DFT results

Compound & Space group & Theory & Result \\
\hline
tetragonal C$_{10}$H$_6$Br$_4$Cl$_2$HgN$_2$ & P-4b2 & r²SCAN+rVV10 & bulk modulus 16 GPa \\
monoclinic Fe$_2$GaPt$_8$ & C2/m & DFT-r2SCAN & resistivity times mean free path along worst axis 19.9 ×10⁻¹⁶ Ω m²; spin polarisation of current 40 % \\